First-principles data

GGA-PBE predicts that a (10-10) film of MnNbAs2 (about 9 Å thick, with P for the outermost As) has an avg. NN distance rNN of 2.482 Å, a vertical distance between the top and bottom atoms of 8.075 Å and a shortest interatomic distance between a substituted site and the remainder of the film of 2.431 Å.